## cubic P$_2$O$_3$ (space group Fd$\bar{3}$m)
LDA results
calculated smallest direct gap: 4.023 eV

## PbCl$_2$, ultrathin sheet
PW91 results
calculated band-gap energy: 3.08 eV

## MoS$_2$, ultrathin sheet, -1.6% in-plane uniaxial strain perpendicular to the shortest lattice vector
GLLB-SC results
calculated band-gap energy: 2.55 eV

## Sn3Ge3P8 (space group R3)
revPBE+D3(BJ) results
formation energy from the elements: 0.18 eV atom⁻¹

## rock-salt RbI (space group Fm-3m)
RPBE results
relative permittivity ε$_r$ (electronic contribution, averaged over directions): 2.509
directionally averaged long-wavelength refractive index: 1.584
signed birefringence (n$_ε$ − n$_ω$): 0.000
experiment: electronic permittivity = 2.6 (NaCl type, infrared reflectivity oscillator fit), refractive index = 1.647 (single crystal, at 589 nm, 298 K)

## hexagonal NbTaN$_2$ (space group P$\bar{6}$m2)
LDA results
remark: doubtful: it includes the strain energy of another functional's geometry
formation energy from the elements: -1.83 eV atom⁻¹

## monoclinic AlSc$_3$N$_4$ (space group C2/m)
r2SCAN results
volume per atom: 10.6 Å³ per atom

## hcp Mg (space group P63/mmc), -2.4% biaxial strain in the (11-20) plane
PET-OMAD-S (machine-learned potential) results
remark: without LO-TO splitting
top zone-centre optical mode: 274 1/cm
experiment: unstrained Mg (hcp, P63/mmc): highest zone-centre phonon = 7.23 THz (290 K, Γ3+ mode, from force-constant fit to measured phonon data)

## CdHgSeTe (space group P3m1), -1% biaxial strain in the (0001) plane
PBE results
strain energy per atom: 1.557 meV per atom
average in-plane stress (tensile positive): -0.691 GPa

## tetragonal MoReO$_6$ (space group P42$_1$2)
optB88-vdW results
mean density of states in a window of roughly ±0.4 eV centred on E$_F$: 0.164 states/eV per atom

## orthorhombic TiSiO$_4$ (space group Cmmm)
LDA results
effective mass of electrons: 0.80 m_e

## GaNbS4 (space group P2/m), -1.5% biaxial strain in the (100) plane
PBE+D3(BJ) results
longest Ga bond length in the first coordination shell: 2.622 Å
ε$_{zz}$ (z normal to the (100) plane): 0.811 %

## Gd2Au2GaSb (space group P-6m2)
SevenNet-0 (machine-learned potential) results
volume per atom: 23.4 Å³ per atom

## trigonal PbSi$_3$C$_2$Ge$_2$ (space group P3m1)
PET-MAD-S 1.6 (machine-learned potential) results
volume per atom: 16.6 Å³ per atom

## Sb$_2$Se$_3$, ultrathin sheet
PW91 results
ionization potential: 5.27 eV

## monoclinic PtHfS$_4$ (space group P2/m)
rev-vdW-DF2 results
effective mass of electrons: 0.42 m_e

## trigonal Si$_3$Ge$_2$Sn (space group P3m1), +1% uniaxial deformation along [1$\bar{1}$00]
PBE results
unit-cell parameter a: 4.086 Å
unit cell dimension c: 10.00 Å
ρ$_{calc}$: 4.025 g cm⁻³
mean distance to the closest neighbouring atom: 2.452 Å
min. Ge–1NN distance: 2.404 Å
longest Ge bond length in the first coordination shell: 2.580 Å

## LaTiNO2 (space group Pmma)
PBE results
effective mass of electrons: 0.49 m_e

## Ba3ZrTi2O9 (space group Cmmm), -1.5% uniaxial strain along [100]
rigid-ion Morse (force field) results
strain energy per atom: 2.519 meV per atom
longitudinal stress in uniaxial tension (+) or compression (−): -4.033 GPa

## Sn$_3$S$_2$Se$_4$, ultrathin sheet, strained -0.8% along both in-plane axes
HSE06 results
remark: doubtful
ionization potential: 6.41 eV

## cubic AlMn$_3$C (space group Pm$\bar{3}$m), FM
r2SCAN results
mean density of states in a window of roughly ±0.4 eV centred on E$_F$: 0.510 states/eV per atom
spin polarization P close to the Fermi level: -25.69 %
highest spin magnetic moment among all atomic sites: 2.703 μB
experiment: AlMn3C (perovskite type, Pm-3m): ordered moment = 1.25 μB (for Mn)

## CuBiTeSe (space group Pmc21), +3% biaxial strain in the (100) plane
PBEsol results
calculated band-gap energy: 0.00 eV

## trigonal WTaN$_2$ (space group P3m1), -1% uniaxial deformation along [0001]
r2SCAN results
average strain perpendicular to the loading direction: 0.511 %

## cubic BN
PBE results
relative permittivity ε$_r$ (electronic contribution, averaged over directions): 4.614
experiment: electronic permittivity = 4.5 (zincblende)

## orthorhombic In$_7$GdK$_2$ (space group Cmcm)
PBE+U results
volume per atom: 30.0 Å³ per atom

## cubic MnCaO$_3$ (space group Pm$\bar{3}$m), at 2.5 GPa
r2SCAN results
unit-cell parameter a: 3.713 Å
ρ$_{calc}$: 4.641 g cm⁻³
mean distance to the closest neighbouring atom: 2.010 Å
min. Mn–1NN distance: 1.856 Å
longest Mn bond length in the first coordination shell: 1.856 Å
change in cell volume: -1.189 %

## tetragonal AlIn$_2$SbAs$_2$ (space group I$\bar{4}$m2), (001) plane strained biaxially by -3%
LDA results
remark: doubtful: so small a gap may close between the k-points
calculated band-gap energy: 0.07 eV

## tetragonal Sn$_2$GeSi (space group P$\bar{4}$m2), +0.5% uniaxial deformation along [110]
PBEsol results
volume per atom: 27.8 Å³ per atom

## GeBi2Te4, sheet, -0.5% biaxial strain in its plane
PBEsol results
remark: doubtful
ionization potential: 4.59 eV

## Co5Pd3 (space group C2/m), -4.5% uniaxial strain along [010], other dimensions held
PBEsol results
mean density of states in a window of roughly ±0.2 eV centred on E$_F$: 0.979 states/eV per atom
spin polarization P close to the Fermi level: -71.19 %
highest spin magnetic moment among all atomic sites: 1.814 μB
longitudinal stress in uniaxial tension (+) or compression (−): -22.07 GPa

## rocksalt CsCl
GW (G0W0 from PBE) results
calculated smallest direct gap: 7.642 eV
experiment: CsCl (Pm-3m): band gap = 8.0 eV

## Ga4NPAs2 (space group P-42m), at 2 GPa
PBEsol results
remark: doubtful
mean density of states in a window of roughly ±0.2 eV centred on E$_F$: 0.062 states/eV per atom